* gaseous GaMe(O2CH), name: (formato)(methyl)gallium: ωB97M-V//ωB97X-D3(BJ) change in the cation's energy on relaxing from the neutral's geometry -1.26 eV, change in the anion's energy on relaxing from the neutral's geometry -0.59 eV